DFT results

[HSE06 hybrid DFT] HfVGa (space group P4/nmm), (100) surface, 3.7 Å film: workfunction = 3.8 eV
[DFT (PBEsol)] PtAg2Cu3 (space group Pmmm), Zn_{Ag}, 1 in 12: ΔE_sub = -0.9 eV
[TM] MgRuIrGe (space group F-43m): DOS near E_F (about ±0.4 eV) = 0.434 states/eV per atom
[rVV10] SnTeS4 (space group C2/m), 2D sheet, 1 layer: electron affinity χ = 5.4 eV
[HSE06 hybrid DFT] ordered Sn0.0625Ge0.0625Si0.875 (space group I-4m2), neutral v_{Si} (next to 1 Ge and 3 Si), 32-atom cell, from the pure elements (remark: doubtful: it includes the strain energy of another functional's geometry): ΔE_f = 4.0 eV
[r²SCAN+rVV10] Ti2Ru3RhAl2 (space group Pmm2), neutral Ti_{Ru} (next to 2 Al and 6 Ti), 32-atom cell: DOS near E_F (about ±0.4 eV) = 0.375 states/eV per atom
[r2SCAN meta-GGA] BaRhPd2Ga4 (space group R-3m), (11-20) surface, 4.2 Å film: avg. NN distance r_NN = 2.627 angstrom, slab thickness between the outermost nuclei = 2.422 angstrom, minimum interatomic distance = 2.499 angstrom
[r²SCAN+D3(BJ)-ATM] AcOBr (space group P4/nmm), (100) surface, 10.7 Å film: electron affinity χ = 1.2 eV